Calculated properties

[GGA-PBEsol] Zn₄SSe₂Te in Amm2: formation enthalpy = -0.60 eV per atom
[HSE] Mg3CdSe4 in Cmmm: formation enthalpy = -1.19 eV per atom